formula; system; method; remark; log10 of the site-normalized net reaction rate in s⁻¹ at 150 °C, with competing channels neglected; log10 of the site-normalized net reaction rate in s⁻¹ at 250 °C, with competing channels neglected; log10 of the site-normalized net reaction rate in s⁻¹ at 350 °C, with competing channels neglected
amorphous Si3N4 with 4.3 NH2 and 4.3 NH per nm²; "reaction [C2H3O2]* + Mo(NtBu)2(NMe2)2 → NMe2* + [C2H3O2]Mo(NtBu)2(NMe2) (Mo(NtBu)2(NMe2)2 = bis(tert-butylimido)bis(dimethylamido)molybdenum) at a full inhibitor layer of acetic acid (bound by AcOH + NH2* → C2H3O2* + NH3; 4.3 per nm²), less one molecule per cell,, 1.16 nm² cell, gas at 10 Pa"; transition-state theory on rev-vdW-DF2//r2SCAN+rVV10; "not checked against measurements; an unconfirmed saddle; its edge-sharing tetrahedra may be unusually reactive; one patch of a glass that a learned potential made; the slab has a lower form; with estimated vibrations"; -27.0; -23.1; -20.5